DFT results

formula; space group; case; functional; remark; result
a-InGaZnO4 at a low density of 4.75 g/cm³; -; O atom (bonded to 2 In and 1 Ga at 1.84 to 2.41 Å), defect-free quenched configuration #2; r2SCAN; "such values missed their lab check; a learned potential made the glass"; "C_Q (e²qQ/h) of ¹⁷O -4.71 MHz; quadrupole asymmetry parameter η 0.88"
Σ11 (113)[1-10] symmetric tilt grain boundary in rock-salt HfN; -; -; PBEsol + spin-orbit coupling + Landauer transport; the same calculation in r2SCAN missed its lab check on pure metals' clean boundaries; "areal resistance 4.52 fΩ m²; mean reflection coefficient for electrons 83.3 %; area-normalised Landauer conductance, G/A 0.1842 ×10¹⁵ S/m²"
vacant O site near the junction of HfSiO4 with the (001) surface of Si; -; interface 2 between the lower (001) face of Si and amorphous HfSiO4, 5.7 Å into the HfSiO4, 2 Si nearest neighbours; HSE06; one site in one model; "net spin moment, q = +2 0.00 μB; minimum Si–Si distance across the vacancy (q = +2) 3.85 Å"
CH3CH2CH3(a) → CH3CHCH3(a) + H(a) on the Si-terminated (112) face of the tetragonal polymorph of WSi2; -; -; r²SCAN+rVV10//rev-vdW-DF2; not checked against measurements; reaction energy at infinite separation of the adsorbed species -1.05 eV
the reaction CHOH* → COH* + H* on Ru(10-11); -; -; optB88-vdW//rev-vdW-DF2; not checked against measurements; reaction energy at infinite separation of the adsorbed species -0.98 eV
F-transfer step from adsorbed Zn(C2H5)F to the Ir(111) surface, Zn(C2H5)F* → Zn(C2H5)* + F*; -; -; optB88-vdW//rev-vdW-DF2; "the same calculation in rev-vdW-DF2 missed its lab check; no saddle was found on the path; the top lies below the separated reactants or products"; "top of the proposed energy profile, referenced to the adsorbed reactant 0.14 eV; E_max(proposed path) − E(gas-phase reactant) -1.26 eV"
α-quartz SiO2; -; O self-interstitial (O_i), charge -1, spin 1/2, about C1 symmetry, nucleus: O with 2 Si at 1.69 to 1.80 Å, part of the defect, 1.98 Å from the atom with the most spin; r²SCAN on HSE06 geometries; the sign means little, as η is near 1; ¹⁷O quadrupole coupling constant 6.00 MHz
gas-phase reaction MnCp(CO)2(thf) → MnCp(CO)2 + THF; -; thf: tetrahydrofuran; a collision-limit estimate on ωB97M-V//PBE0-D3(BJ); "not checked against measurements; unsure, as CCSD(T) disagrees; a ground state's spin is unsure; at the collision or kT/h limit"; upper-limit estimate of log10(k∞ / s⁻¹) at T = 400 °C 13.1
monoclinic (P21/c) Hf0.5Zr0.5O2 with Y on 3.12% of the cation sites, Ga on 3.12% of the cation sites and compensating vacancies on 1.56% of the O sites; -; stress-free, one quasi-random Hf15Zr15YGaO63 cell; r²SCAN+rVV10; -; "Z*(Y), mean 3.92 e; Z*(Hf), mean 5.15 e; Z*(Zr), mean 5.20 e; Z*(Ga), mean 3.58 e; Z*(O), mean -2.58 e"
ferroelectric Pca2_1 Hf0.5Zr0.5O2(001) film sandwiched between W(110) electrodes under short-circuit conditions; -; 8 cation planes thick, ordered alloy, bcc W strained to fit the film, abrupt single-domain model, polarization counted from cubic fluorite, with 1 O added for each outermost cation at its top interface, polarized toward the top interface; HSE06 band edges on the r²SCAN+rVV10 line-up; this method missed its lab check; "electron Schottky barrier height with polarization pointing away from the interface 1.91 eV; φBn at the interface where P points from the film into the electrode 1.84 eV; Φp (P pointing away from the interface) 3.84 eV; EF − EV at the interface that the polarisation points towards 3.92 eV"
otherwise bare GaN(10-10) surface under +3.0% biaxial strain; -; reaction CH3* + H* → CH4(g) (recombinative desorption) at two bonded surface atoms (Ga-CH3 and N-H), 1.40 nm² surface cell; ωB97M-V//r²SCAN+rVV10; not checked against measurements; "reaction energy to the separated products 1.68 eV; pre-desorption reaction energy (to adsorbed products) 1.41 eV; product desorption energy 0.27 eV"
molybdenum substituted for one silicon atom 1.4 Å beneath the silicon-terminated (011) surface of RhSi with the MnP-type structure; -; c > a > b cell setting; r²SCAN+rVV10 on rescaled rev-vdW-DF2 geometries; "the same calculation in rev-vdW-DF2 missed its lab check on pure metals; a whole plane shifted sideways, so it may depend on the slab's size"; E_sub (Mo replacing Si, solid Mo and Si as references) 3.36 eV
AlPt; P2_13; free-standing [110] NW (diameter 0.61 nm), 14 atoms per unit cell, composition Al7Pt7; RPBE on rescaled r²SCAN geometries; partly reconstructed from the ideal cut; density of states at the Fermi level 0.486 states/(eV atom)
F-covered Si(110) with one adatom bound to each topmost Si; -; etch step (*Si)(*SiF)2SiF + HF(g) → (*Si)(*SiF)SiF2 + *SiHF (HF breaking the Si-Si chain bond), 1.25 nm² surface cell; transition-state theory on RPBE//r²SCAN+rVV10; r2SCAN+rVV10 missed its lab check on barriers; "log10(r/s⁻¹) for barrier crossing per vacant site from the gas at 1 Torr and 25 °C -30.8; log10(r/s⁻¹) for barrier crossing per vacant site from the gas at 1 Torr and 250 °C -16.3; log10(r/s⁻¹) for barrier crossing per vacant site from the gas at 1 Torr and 600 °C -8.5"
gas-phase reaction ScCp2(NEtMe) → ScCp2 + NEtMe; -; -; a collision-limit estimate on ωB97M-V//PBE0-D3(BJ); "not checked against measurements; unsure, as CCSD(T) disagrees"; "upper-limit estimate of log10(k∞ / s⁻¹) at T = 200 °C -12.7; upper-limit estimate of log10(k∞ / s⁻¹) at T = 300 °C -6.9; upper-limit estimate of log10(k∞ / s⁻¹) at T = 400 °C -2.8"
the reaction CO* → C* + O* on N/Ti-terminated TiN(100); -; -; optB88-vdW//rev-vdW-DF2; not checked against measurements; reaction energy at infinite separation of the adsorbed species 0.60 eV